| crystal | case | method | remark | electron-impact ionisation rate coefficient for Maxwellian electrons at kT = 2 eV [m³/s] | electron-impact ionisation rate coefficient for Maxwellian electrons at kT = 3 eV [m³/s] | electron-impact ionisation rate coefficient for Maxwellian electrons at kT = 5 eV [m³/s] | electron-impact ionisation rate coefficient for Maxwellian electrons at kT = 10 eV [m³/s] |
|---|---|---|---|---|---|---|---|
| gaseous Hf(GeH3)(NMe2)3 | name: tris(dimethylamido)(germyl)hafnium | binary-encounter-Bethe (BEB) theory on Hartree-Fock orbitals with an ωB97M-V threshold | not checked against measurements | 1.6e-15 | 9.7e-15 | 5.3e-14 | 2.4e-13 |
| gaseous Sn(iPr)(NMe2) | name: (dimethylamido)(isopropyl)tin | binary-encounter-Bethe (BEB) theory on G0W0 levels//ωB97X-D3(BJ) | not checked against measurements | 1.2e-15 | 7.3e-15 | 3.9e-14 | 1.8e-13 |
| gaseous AlClBr2 | name: dibromochloroaluminium | binary-encounter-Bethe (BEB) theory on G0W0 levels//ωB97X-D3(BJ) | not checked against measurements | 3.1e-16 | 3e-15 | 2.1e-14 | 1.1e-13 |
| gaseous RhBr | name: rhodium monobromide | binary-encounter-Bethe (BEB) theory on G0W0 levels//ωB97X-D3(BJ) | not checked against measurements | 7e-16 | 4.6e-15 | 2.4e-14 | 1e-13 |
| gaseous BBr2(SH) | name: dibromo(sulfanyl)borane | binary-encounter-Bethe (BEB) theory on G0W0 levels//ωB97X-D3(BJ) | not checked against measurements | 4e-16 | 3.4e-15 | 2.2e-14 | 1.1e-13 |
| gaseous Ti(NMe2)2 | name: bis(dimethylamido)titanium | binary-encounter-Bethe (BEB) theory on G0W0 levels//ωB97X-D3(BJ) | not checked against measurements | 1.9e-15 | 9.3e-15 | 4.3e-14 | 1.8e-13 |
| gaseous InClI | name: chloroiodoindium | binary-encounter-Bethe (BEB) theory on G0W0 levels//ωB97X-D3(BJ) | not checked against measurements | 6.5e-16 | 4.6e-15 | 2.6e-14 | 1.1e-13 |